Calculated properties

r2SCAN+rVV10 predicts that a surface Mo atom (bonded to 10 Mo, and to Si of the adsorbate; level with the adsorbate-free surface's top heavy atom) beside the adsorbed product of the step SiMe3(NMe2) → SiMe3* + NMe2* on adsorbate-free Mo (110) facet (adsorbed at an areal density of 0.89/nm²) (remark: the product may have lower forms) has a smallest bonded Mo–Mo distance of 2.65 Å, a maximum Mo–Mo bond length of 3.16 Å and a r(Mo_surf–Si_ads) of 2.63 Å.